Simulation summary

Formula & Space group & Functional & E$_f$ [eV per atom] & measured \\
\hline
ThCr2Si2-type Co$_2$BaAs$_2$ & - & r²SCAN+rVV10 & -0.65 & - \\
D022 tantalum trialuminide & - & r2SCAN & -0.37 & formation enthalpy -95.3 kJ/mol, or -0.247 eV/atom (298 K, Knudsen effusion mass spectrometry) \\
Hf$_3$N$_2$ & P6$_3$mc, hexagonal & r²SCAN+rVV10 & -1.63 & - \\
Ba$_4$Ge$_2$Te$_5$Se$_3$ & P1, triclinic & r²SCAN+rVV10 & -1.39 & - \\
Fe$_{10}$YSi$_2$ & C2/m, monoclinic & r2SCAN & -0.18 & - \\
YGeTe$_3$ & C2/m, monoclinic & r²SCAN+rVV10 & -0.76 & - \\
NaCaVO4 & Cmcm & r2SCAN & -2.84 & - \\
PdK$_2$F$_5$ & Cmcm, orthorhombic & r²SCAN+rVV10 & -2.35 & - \\
Fe$_8$Hf$_3$Mg & R3m, rhombohedral & PBEsol & -0.25 & - \\
GaLaTe$_2$ & P2$_1$/m, monoclinic & r2SCAN & -1.25 & - \\
CoBi$_{17}$Y$_6$O$_{36}$ & P1, triclinic & r2SCAN & -1.85 & - \\
Li2SrGeTe4 & I-42m & HSE06+D3 & -0.97 & - \\